Computed values

Task: estimate the PBE result for the (110) surface of FeCu (P4/mmm) (3.5 Å film).
Answer: magnetization M 1.47 μB/atom

Task: estimate the optB88-vdW result for the (010) surface of Mn2Fe3 (Fmmm) (3.9 Å film) (remark: doubtful).
Answer: magnetization M 1.26 μB/atom

Task: estimate the PBE result for the hexagonal intermetallic CoCu(11-20) surface (P-6m2) (5.0 Å film).
Answer: magnetization M 0.90 μB/atom

Task: estimate the optB86b-vdW result for a two-dimensional (2D) nanosheet of 1T-VTe2 (2 layers).
Answer: magnetization M 0.15 μB/atom

Q: What does PBEsol give for rhombohedral potassium neodymium telluride (KNdTe2) (R-3m)?
A: The magnetization M is 0.75 μB/atom.

Q: What does PBEsol give for the (110) surface of L10 NiFe (P4/mmm) (8.8 Å film)?
A: The magnetization M is 1.68 μB/atom.

Q: What does WC give for a (100) slab of orthorhombic chromium tantalum oxide (CrTaO4) (Pmn2_1) (9.1 Å film)?
A: The magnetization M is 0.50 μB/atom.

Q: What does PW91 give for a (001) slab of brezinaite (Cr3S4) (16.2 Å film)?
A: The magnetization M is 1.23 μB/atom.